Calculated properties

Task: estimate the OFR2 result for Ta<sub>2</sub>TiSi<sub>2</sub>C<sub>5</sub> (#156) (ordering with P3m1 symmetry, 30% of pairs unlike) (remark: doubtful: it includes the strain energy of another functional's geometry).
Answer: heat of formation -0.1 eV/atom

Q: What does r2SCAN+rVV10 give for Ti2Ir2Co2ZnGa (P-4m2)?
A: The near-Fermi-level density of states (DOS, window half-width ≈ 0.2 eV) is 0.332 states/eV per atom, the spin polarisation of the electronic states near the Fermi level is 64.52 % and the largest atomic spin magnetic moment is 1.100 μB.

Task: estimate the DFT-PBEsol result for EuCa<sub>6</sub> (#148) (remark: doubtful: the average over energy may be far from the value at the Fermi level itself, and can even change the other way).
Answer: near-Fermi-level density of states (DOS, window half-width ≈ 0.2 eV) 1.387 states/eV per atom

Task: estimate the r2SCAN+rVV10 result for Ni2Ge (P-62m).
Answer: atomic volume 12 A^3/atom